## Ge₃N₄, (0001) slab, t ≈ 8 Å, outermost N atoms replaced with P
hybrid DFT (HSE06) results
theoretical band gap: 2.15 eV

## SrAgAl6 in P4/mmm, neutral Ag vacancy, 32-atom cell
OFR2 results
density of states within about 0.4 eV of the Fermi energy: 0.295 states/eV per atom

## ZnIr₃ in Imm2, (100) slab, d_slab = 5.4 Å
MGGAC results
work function Φ: 4.93 eV

## PdSrP in P6̄m2
DFT (LDA) results
remark: doubtful
density of states within about 0.4 eV of the Fermi energy: 0.474 states/eV per atom

## Mn₂GeBr₆ in C2/m
hybrid DFT (HSE06) results
remark: doubtful: it includes the strain energy of another functional's geometry
heat of formation: -1.11 eV/atom

## In₂BPAs₂ in Imm2, As_P (q = 0) defect, relative to the pure elements, supercell of 30 atoms
DFT (LDA) results
E_form: 0.09 eV

## TaYN₂O in Pnma, (100) slab, d_slab = 11.4 Å
r²SCAN+rVV10 results
remark: doubtful: it includes the strain energy of another functional's geometry
surface energy per unit area: 1.89 J/m²

## Ga₂IrSc in Cmcm, (110) slab, d_slab = 3.8 Å
DFT (PBEsol) results
work function Φ: 3.89 eV

## B2 GaRh
DFT (r2SCAN) results
density of states within about 0.4 eV of the Fermi energy: 0.433 states/eV per atom

## TiZrLi₄O₆ in C2
DFT (r2SCAN) results
remark: doubtful
hole conductivity effective mass (directional harmonic mean): 1.297 m_0

## Y10CdAg in I4/mmm
DFT (PBEsol) results
bulk modulus B0: 46 GPa

## Co₂Fe in R3m, Ir_Co defect (16-fold site), substitution level 1/16
mBEEF results
density of states within about 0.4 eV of the Fermi energy: 0.699 states/eV per atom
spin polarisation near the Fermi level: -61.33 %
total spin moment per cell: 49.83 μ_B
max. atomic spin moment ms: 3.062 μ_B

## Ta5Rh4Pd in P4/mmm, (101) surface, 11.2 Å film
HSE03 results
work function Φ: 4.06 eV

## HfAuIn in I4/mmm, (110) surface, 7.2 Å film
r²SCAN+SOC results
density of states within about 0.2 eV of the Fermi energy: 0.483 states/eV per atom

## In2PSb in P-1
DFT (PBEsol) results
lattice parameter a: 3.987 Å
b-axis lattice constant: 7.685 Å
c: 10.42 Å

## InLa₃O₃ in C2/m, Cᵢ (q = 0) defect, 28-atom supercell
DFT (r2SCAN) results
remark: doubtful
density of states within about 0.4 eV of the Fermi energy: 0.244 states/eV per atom